Y2AlGe3 (Pnma): theory against experiment

Band gap
- calculated, r2SCAN meta-GGA: 0.00 eV
- calculated, DFT (PBEsol): 0.00 eV
- measured: 0 eV (a metal, no gap)